Computed values

We ran r2SCAN on ThTiB<sub>4</sub> in Cmmm and found that its DOS within ~0.4 eV of E<sub>F</sub> is 0.293 states/eV per atom.

We ran LDA on Co4Ge7Si in C2 (+1.5% uniaxial strain along [100], other dimensions held) and found that its DOS within ~0.4 eV of E<sub>F</sub> is 0.447 states/eV per atom.

When InGaPAs in Pmm2 is calculated with LDA, the lowest zone-center optical phonon frequency (negative if imaginary) is 64.59 cm⁻¹.

We ran PBE on MgAl in R-3m (-2% uniaxial deformation along [1-100]) and found that its average volume per atom is 19.5 Å^3/atom.

When Si<sub>2</sub>CGe in P3m1 (pressurized to 8 GPa) is calculated with PBEsol, the mass per unit volume is 4.355 g/cm^3, the mean nearest-neighbor separation is 2.059 angstrom, the shortest C nearest-neighbour distance is 1.812 angstrom, the maximum distance from C to its first-shell neighbors is 1.935 angstrom and the volumetric change is -9.702 %.

We ran r2SCAN on pseudobrookite-type MgTi<sub>2</sub>O<sub>5</sub> (biaxial ε<sub>∥</sub> = -2%, (100) plane) (remark: doubtful) and found that its hole effective mass m<sub>h</sub>* harmonically averaged over directions is 1.013 m₀.

When YInAl<sub>2</sub>N<sub>4</sub> in P4/mmm (in the ScInAl<sub>2</sub>N<sub>4</sub> lattice) is calculated with PET-OMat-S+D3(BJ) (machine-learned potential), the VRH shear modulus G is 159.1 GPa, the isotropic Young's modulus in the Voigt–Reuss–Hill (VRH) scheme is 399.1 GPa, the C<sub>11</sub> is 497.8 GPa, the C<sub>12</sub> is 165.7 GPa, the C<sub>13</sub> is 159.2 GPa and the C<sub>33</sub> is 474.7 GPa.

We ran PBEsol on V2N in R-3m and found that its DOS within ~0.2 eV of E<sub>F</sub> is 0.809 states/eV per atom and its average Fermi velocity is 3.016 10⁵ m/s.

When LiBiO<sub>3</sub> in R-3c (pressurized to 7.5 GPa) is calculated with r2SCAN, the unit-cell parameter a is 5.287 angstrom, the length of lattice vector c is 13.94 angstrom, the mass per unit volume is 7.795 g/cm^3, the mean nearest-neighbor separation is 1.896 angstrom, the shortest Li nearest-neighbour distance is 1.852 angstrom and the maximum distance from Li to its first-shell neighbors is 1.852 angstrom.

When Li<sub>5</sub>TaS<sub>5</sub> in C2/m is calculated with LAK (remark: doubtful), the electron band mass is 0.52 m₀.

We ran PBEsol on Cd<sub>7</sub>S<sub>4</sub>Se<sub>3</sub> in R3m and found that its hole effective mass m<sub>h</sub>* harmonically averaged over directions is 0.266 m₀.

We ran PBE on MgCd2Zn2S5 in R3m (at 4 GPa) (remark: without LO-TO splitting) and found that its highest-frequency Γ mode without LO–TO splitting is 402 cm⁻¹.

When ScCu<sub>2</sub>InO<sub>4</sub> in P-3m1 (+1% uniaxial deformation along [1-100]) is calculated with MACE-MPA-0+D3(BJ) (machine-learned potential), the strain energy is 0.614 meV per atom and the tension-positive uniaxial stress is 1.457 GPa.

We ran PBEsol on YF<sub>3</sub> in Fm-3m and found that its formation enthalpy is -3.88 eV/atom. Measurements on YF3 (Pnma) find a formation enthalpy of -1718.4 kJ/mol, or -4.4525 eV/atom (298 K).

When Zn<sub>2</sub>GeSiN<sub>4</sub> in Pc is calculated with vdW-DF (remark: doubtful: it includes the strain energy of another functional's geometry), the formation enthalpy is -0.57 eV/atom.

We ran r2SCAN on Zr<sub>4</sub>Al<sub>3</sub>C<sub>6</sub> in P6<sub>3</sub>/mmc (+1.5% uniaxial deformation along [0001]) and found that its calculated bandgap is 0.00 eV.